According to harmonic transition-state theory on r2SCAN+rVV10//rev-vdW-DF2, the reaction Cu(dmap)2* → Cu(CH3N(CH3)CH2CH(CH2)O)(dmap)* + H* on Al-terminated θ-CuAl2(001) precovered with 3.8 CH3 per nm² (1.83 nm² cell, dmap: 1-dimethylamino-2-propoxide) (remark: the same calculation in rev-vdW-DF2 missed its lab check on clean surfaces' barriers; the surface itself rearranges; the layer rearranges into a higher form than its reference, and a lower one may exist; the search may have missed a lower arrangement of the layer; may be too fast, as any rise to the separated fragments isn't counted) has a log10(k1/s⁻¹), forward step, T = 200 °C of -1.5, a log10(k1/s⁻¹), forward step, T = 300 °C of 1.0, a log10(k1/s⁻¹), forward step, T = 400 °C of 2.8 and a log10 of the reactive sticking coefficient at 300 °C, neglecting site blocking by the layer of 0.0. According to harmonic transition-state theory on rev-vdW-DF2, the decomposition of surface-bound BHN(CH3)2 to surface-bound BN(CH3)2 and hydrogen adatom on W(110) (remark: this method missed its lab check on barriers) has a log10(k1/s⁻¹), forward step, T = 200 °C of 9.9, a log10(k1/s⁻¹), forward step, T = 300 °C of 10.5, a log10(k1/s⁻¹), forward step, T = 400 °C of 11.0 and a log10 kb (s⁻¹ per site, unit coverages) at 300 °C of 9.3. According to harmonic transition-state theory on rev-vdW-DF2, cyclo[C(CHCH)CCHCHCH]_ad + O_ad → cyclo[C(CCH)CCHCHCH]_ad + OH_ad on the (211) surface of Ir (remark: this method missed its lab check on barriers) has a lg(kf/s⁻¹) at 200 °C, site-normalised, unit coverages of -7.6, a lg(kf/s⁻¹) at 300 °C, site-normalised, unit coverages of -3.9, a lg(kf/s⁻¹) at 400 °C, site-normalised, unit coverages of -1.2 and a log10 kb (s⁻¹ per site, unit coverages) at 300 °C of -4.6. According to harmonic transition-state theory on rev-vdW-DF2, the conversion of adsorbed Al(C2H5)3Cl and adsorbed CoCl into adsorbed Al(C2H5)2Cl and adsorbed Co(C2H5)Cl on Al/Co-terminated CoAl(110) (remark: this method missed its lab check on barriers; the program warned about an electronic state; the path may rise further; the barrier may be far too high, as the path may not begin at the reactant's lowest pose; only an estimate, as no saddle converged; further bonds break past the saddle) has a lg(kf/s⁻¹) at 200 °C, site-normalised, unit coverages of 0.9, a lg(kf/s⁻¹) at 300 °C, site-normalised, unit coverages of 3.4, a lg(kf/s⁻¹) at 400 °C, site-normalised, unit coverages of 5.1 and a log10 kb (s⁻¹ per site, unit coverages) at 300 °C of -2.3. At the harmonic transition-state theory on r2SCAN+rVV10//rev-vdW-DF2 level, the decomposition of surface-bound MoO2I2 to surface-bound MoOI2 and oxygen adatom on Mo(111) (remark: the same calculation in rev-vdW-DF2 missed its lab check on barriers; a bond is so stretched that an adsorbate may be little more than its pieces; it probably has a faster way to split) shows a log10(k1/s⁻¹), forward step, T = 200 °C of 5.6, a log10(k1/s⁻¹), forward step, T = 300 °C of 6.9 and a log10(k1/s⁻¹), forward step, T = 400 °C of 7.9. At the harmonic transition-state theory on optB88-vdW//rev-vdW-DF2 level, SiI3_ads → SiI2_ads + I_ads on silicon-terminated TaSi2(10-12) (remark: the same calculation in rev-vdW-DF2 missed its lab check on barriers) shows a log10(k1/s⁻¹), forward step, T = 200 °C of 11.8, a log10(k1/s⁻¹), forward step, T = 300 °C of 11.9 and a log10(k1/s⁻¹), forward step, T = 400 °C of 12.0. According to harmonic transition-state theory on RPBE//rev-vdW-DF2, the CH2NH* fragmentation step giving CH2* + NH* on an Cu(111) slab has a log10(k1/s⁻¹), forward step, T = 200 °C of -7.4, a log10(k1/s⁻¹), forward step, T = 300 °C of -4.1, a log10(k1/s⁻¹), forward step, T = 400 °C of -1.8, a log10 kb (s⁻¹ per site, unit coverages) at 300 °C of 6.1 and a log10 of the reaction probability per gas-surface collision at 300 °C of -19.1. According to harmonic transition-state theory on r2SCAN+rVV10//rev-vdW-DF2, the step Si3H8* + Br* → SiH3SiH2SiH2* + HBr* on Mo3Si(110) with Si termination (remark: the same calculation in rev-vdW-DF2 missed its lab check on barriers) has a lg(kf/s⁻¹) at 200 °C, site-normalised, unit coverages of 1.9, a lg(kf/s⁻¹) at 300 °C, site-normalised, unit coverages of 3.7 and a lg(kf/s⁻¹) at 400 °C, site-normalised, unit coverages of 5.0. At the harmonic transition-state theory on r2SCAN+rVV10//rev-vdW-DF2 level, the breakup of surface-bound CH3O into surface-bound CH3 and O fragments on (021)-oriented, Si-terminated C49 TiSi2 (crystal axes chosen so that a < c < b) (remark: the same calculation in rev-vdW-DF2 missed its lab check on barriers) shows a log10(k1/s⁻¹), forward step, T = 200 °C of -4.5, a log10(k1/s⁻¹), forward step, T = 300 °C of -1.5, a log10(k1/s⁻¹), forward step, T = 400 °C of 0.7 and a log10 kb (s⁻¹ per site, unit coverages) at 300 °C of -12.2. According to harmonic transition-state theory on rev-vdW-DF2, the elementary step SiHF2* → SiF2* + H* at the Co/Si-terminated (100) surface of CoSi (remark: this method missed its lab check on barriers; a stray imaginary mode, so a lower structure may lie near; no saddle was found on the path) has a log10(k1/s⁻¹), forward step, T = 200 °C of 12.1, a log10(k1/s⁻¹), forward step, T = 300 °C of 12.5, a log10(k1/s⁻¹), forward step, T = 400 °C of 12.8 and a log10 kb (s⁻¹ per site, unit coverages) at 300 °C of 13.1. At the harmonic transition-state theory on RPBE//rev-vdW-DF2 level, the reaction NH* + O* → OH* + N* on Si-terminated CoSi2(111) precovered with 5.4 SiCl per nm² (in-plane cell area 1.12 nm²) (remark: a lower minimum lies just before the saddle; only an estimate, as no saddle converged) shows a lg(kf/s⁻¹) at 200 °C, site-normalised, unit coverages of 8.5, a lg(kf/s⁻¹) at 300 °C, site-normalised, unit coverages of 9.6 and a lg(kf/s⁻¹) at 400 °C, site-normalised, unit coverages of 10.4. At the harmonic transition-state theory on rev-vdW-DF2 level, the reaction SiF* → F* + Si* on Si-terminated tetragonal MoSi2(112) (remark: this method missed its lab check on barriers; the surface itself rearranges) shows a log10(k1/s⁻¹), forward step, T = 200 °C of 6.2, a log10(k1/s⁻¹), forward step, T = 300 °C of 7.4, a log10(k1/s⁻¹), forward step, T = 400 °C of 8.2 and a log10 kb (s⁻¹ per site, unit coverages) at 300 °C of 1.7. According to harmonic transition-state theory on RPBE//rev-vdW-DF2, the reaction Al(CH3)* → Al* + CH3* on Al-terminated RuAl(100) has a log10(k1/s⁻¹), forward step, T = 200 °C of 10.4, a log10(k1/s⁻¹), forward step, T = 300 °C of 10.8, a log10(k1/s⁻¹), forward step, T = 400 °C of 11.1 and a log10 kb (s⁻¹ per site, unit coverages) at 300 °C of 7.6. At the harmonic transition-state theory on RPBE//rev-vdW-DF2 level, the reaction Ni(acac)* → Ni* + acac* on Al/Ni-terminated NiAl(110) precovered with 6.4 O per nm² (0.94 nm² cell, acac: acetylacetonate) (remark: the surface itself rearranges; the saddle has no imaginary mode on a rigid slab; the search may have missed a lower arrangement of the layer) shows a log10(k1/s⁻¹), forward step, T = 200 °C of -0.6, a log10(k1/s⁻¹), forward step, T = 300 °C of 1.6 and a log10(k1/s⁻¹), forward step, T = 400 °C of 3.2. At the harmonic transition-state theory on rev-vdW-DF2 level, the decomposition of surface-bound CH3C(CH2)N to surface-bound CH3C(CH)N and hydrogen adatom on Ni(111) (remark: this method missed its lab check on barriers) shows a log10(k1/s⁻¹), forward step, T = 200 °C of 8.9, a log10(k1/s⁻¹), forward step, T = 300 °C of 9.7, a log10(k1/s⁻¹), forward step, T = 400 °C of 10.2 and a log10 kb (s⁻¹ per site, unit coverages) at 300 °C of 8.3. At the harmonic transition-state theory on rev-vdW-DF2 level, the CH3C(O)CHCCHC* + O* → CH2C(O)CHCCHC* + OH* step on the (0001) surface of Ru (remark: this method missed its lab check on barriers; the barrier may be too low, as DFT didn't follow the whole path) shows a lg(kf/s⁻¹) at 200 °C, site-normalised, unit coverages of -2.4, a lg(kf/s⁻¹) at 300 °C, site-normalised, unit coverages of 0.2, a lg(kf/s⁻¹) at 400 °C, site-normalised, unit coverages of 2.1 and a log10 kb (s⁻¹ per site, unit coverages) at 300 °C of 3.6. At the harmonic transition-state theory on rev-vdW-DF2 level, Rh–ligand bond breaking in Rh(CH3CH(CH2)CH3)F2* to produce RhF2* + CH3CH(CH2)CH3* on the Al/Rh-terminated RhAl(110) slab (remark: this method missed its lab check on barriers; no saddle, as the path falls straight to the products) shows a log10(k1/s⁻¹), forward step, T = 200 °C of 2.9, a log10(k1/s⁻¹), forward step, T = 300 °C of 4.6, a log10(k1/s⁻¹), forward step, T = 400 °C of 5.7 and a log10 kb (s⁻¹ per site, unit coverages) at 300 °C of 7.2. At the harmonic transition-state theory on RPBE//rev-vdW-DF2 level, the reaction RhO(cod)* → Rh(cod)* + O* on Rh(111) (cod: 1,5-cyclooctadiene) shows a log10(k1/s⁻¹), forward step, T = 200 °C of 12.3, a log10(k1/s⁻¹), forward step, T = 300 °C of 12.4, a log10(k1/s⁻¹), forward step, T = 400 °C of 12.4 and a log10 kb (s⁻¹ per site, unit coverages) at 300 °C of 10.3. At the harmonic transition-state theory on rev-vdW-DF2 level, the reaction Co(acac)* + O* → Co* + CH3C(O)2CHC(CH3)O* on Co(0001) (acac: acetylacetonate) (remark: this method missed its lab check on barriers; only an estimate, as no saddle converged) shows a lg(kf/s⁻¹) at 200 °C, site-normalised, unit coverages of -2.4, a lg(kf/s⁻¹) at 300 °C, site-normalised, unit coverages of 0.2, a lg(kf/s⁻¹) at 400 °C, site-normalised, unit coverages of 2.0 and a log10 kb (s⁻¹ per site, unit coverages) at 300 °C of 9.4. At the harmonic transition-state theory on RPBE//rev-vdW-DF2 level, the surface reaction COOH(ads) → CO(ads) + OH(ads) on Mo/N-terminated β-Mo2N(001) shows a log10(k1/s⁻¹), forward step, T = 200 °C of 12.1, a log10(k1/s⁻¹), forward step, T = 300 °C of 12.3, a log10(k1/s⁻¹), forward step, T = 400 °C of 12.5 and a log10 kb (s⁻¹ per site, unit coverages) at 300 °C of 5.5. At the harmonic transition-state theory on optB88-vdW//rev-vdW-DF2 level, the reaction Al(N(CH3)2)2* → Al(N(CH3)2)* + N(CH3)2* on Al-terminated Al3Ta(110) (remark: the same calculation in rev-vdW-DF2 missed its lab check on barriers) shows a log10(k1/s⁻¹), forward step, T = 200 °C of 2.7, a log10(k1/s⁻¹), forward step, T = 300 °C of 4.6, a log10(k1/s⁻¹), forward step, T = 400 °C of 5.9 and a log10 kb (s⁻¹ per site, unit coverages) at 300 °C of 9.2. At the harmonic transition-state theory on RPBE//rev-vdW-DF2 level, Al(CH3CH(CH2)CH3)2Br(ad) → Al(CH3CH(CH2)CH3)Br(ad) + CH3CH(CH2)CH3(ad) on Al3Sc(111) (Al/Sc-terminated) shows a log10(k1/s⁻¹), forward step, T = 200 °C of 5.2, a log10(k1/s⁻¹), forward step, T = 300 °C of 6.4, a log10(k1/s⁻¹), forward step, T = 400 °C of 7.3, a log10 kb (s⁻¹ per site, unit coverages) at 300 °C of 5.7 and a log10 of the reaction probability per gas-surface collision at 300 °C of -10.2. At the harmonic transition-state theory on optB88-vdW//rev-vdW-DF2 level, NbBr4_ads → NbBr3_ads + Br_ads on silicon-terminated NbSi2(10-12) (remark: the same calculation in rev-vdW-DF2 missed its lab check on barriers) shows a log10(k1/s⁻¹), forward step, T = 200 °C of 11.1, a log10(k1/s⁻¹), forward step, T = 300 °C of 11.3 and a log10(k1/s⁻¹), forward step, T = 400 °C of 11.5. At the harmonic transition-state theory on optB88-vdW//rev-vdW-DF2 level, the elementary step cyclo[C(CHCH3)CHCHCHCH]* ⟶ cyclo[C(CHCH2)CHCHCHCH]* + H* on the Ni-terminated (100) facet of δ-Ni2Si in the cell setting b < a < c (remark: the same calculation in rev-vdW-DF2 missed its lab check on barriers) shows a log10(k1/s⁻¹), forward step, T = 200 °C of 5.4, a log10(k1/s⁻¹), forward step, T = 300 °C of 6.7, a log10(k1/s⁻¹), forward step, T = 400 °C of 7.6, a log10 kb (s⁻¹ per site, unit coverages) at 300 °C of 7.5 and a log10 of the reaction probability per gas-surface collision at 300 °C of 0.0. According to harmonic transition-state theory on RPBE//rev-vdW-DF2, the decomposition step of surface-bound cyclic C(CH2CH3)(SiCl)CHCHCHCH to cyclic C(CH2CH3)(Si)CHCHCHCH plus adsorbed Cl on Ni/Si-terminated NiSi(111) (remark: the surface itself rearranges; the barrier may be too low, as DFT didn't follow the whole path) has a log10(k1/s⁻¹), forward step, T = 200 °C of 5.6, a log10(k1/s⁻¹), forward step, T = 300 °C of 6.8, a log10(k1/s⁻¹), forward step, T = 400 °C of 7.7 and a log10 kb (s⁻¹ per site, unit coverages) at 300 °C of 3.5. According to harmonic transition-state theory on RPBE//rev-vdW-DF2, the reaction Ir(cyclo[C(CHCH3)CHCHCHCH])(cod)* → Ir(cod)* + cyclo[C(CHCH3)CHCHCHCH]* on Al/Ir-terminated IrAl(110) (cod: 1,5-cyclooctadiene) has a log10(k1/s⁻¹), forward step, T = 200 °C of 12.9, a log10(k1/s⁻¹), forward step, T = 300 °C of 13.0, a log10(k1/s⁻¹), forward step, T = 400 °C of 13.1 and a log10 kb (s⁻¹ per site, unit coverages) at 300 °C of -1.3. According to harmonic transition-state theory on r2SCAN+rVV10//rev-vdW-DF2, SiHF* dissociation to SiH* + F* on Si-terminated RhSi(011), a MnP-type structure indexed with b < a < c (remark: the same calculation in rev-vdW-DF2 missed its lab check on barriers) has a log10(k1/s⁻¹), forward step, T = 200 °C of 7.2, a log10(k1/s⁻¹), forward step, T = 300 °C of 8.2, a log10(k1/s⁻¹), forward step, T = 400 °C of 8.8 and a log10 kb (s⁻¹ per site, unit coverages) at 300 °C of 7.8. At the harmonic transition-state theory on r2SCAN+rVV10//rev-vdW-DF2 level, the reaction HF* → F* + H* on Si-terminated PtSi(011) (axes b < a < c) (remark: the same calculation in rev-vdW-DF2 missed its lab check on barriers) shows a log10(k1/s⁻¹), forward step, T = 200 °C of 9.8, a log10(k1/s⁻¹), forward step, T = 300 °C of 10.0, a log10(k1/s⁻¹), forward step, T = 400 °C of 10.2, a log10 kb (s⁻¹ per site, unit coverages) at 300 °C of -11.3 and a log10 of the reaction probability per gas-surface collision at 300 °C of -1.7. According to harmonic transition-state theory on r2SCAN+rVV10//rev-vdW-DF2, the reaction CO* → C* + O* on Si-terminated NiSi2(111) (remark: the same calculation in rev-vdW-DF2 missed its lab check on barriers) has a log10(k1/s⁻¹), forward step, T = 200 °C of -6.4, a log10(k1/s⁻¹), forward step, T = 300 °C of -3.2, a log10(k1/s⁻¹), forward step, T = 400 °C of -1.0, a log10 kb (s⁻¹ per site, unit coverages) at 300 °C of 5.4 and a log10 of the reaction probability per gas-surface collision at 300 °C of -16.3.